First-principles data

| Formula | System | Functional | Remark | Result |
|---|---|---|---|---|
| Al2O3(0001) (α phase, clean surface) | C atom (bonded to H and 2 C; one of 4 alike) of intact adsorbed benzotriazole, coverage 0.73 per nm² | r²SCAN ΔSCF on r²SCAN+rVV10 geometries | not checked against measurements | initial-state part of the C 1s shift (relative to C bonded to H and 2 C in gaseous benzotriazole, 1.38 and 1.41 Å from its heavy neighbours) 0.32 eV |
| uncovered (110) face of tungsten | C atom (in C8H10O2Ru; bonded to 3 C and Ru; one of 2 alike) of the adsorbed product of the step Ru(dmbd)(CO)3 → Ru(dmbd)(CO)2* + CO* (dmbd = 2,3-dimethylbutadiene), coverage 0.88 per nm² | r²SCAN ΔSCF on r²SCAN+rVV10 geometries | not checked against measurements; the product may have lower forms | initial-state part of the C 1s shift (relative to C bonded to 3 C and Ru in gaseous Ru(dmbd)(CO)3, after adding the adsorbate-free surface's work function) 0.40 eV |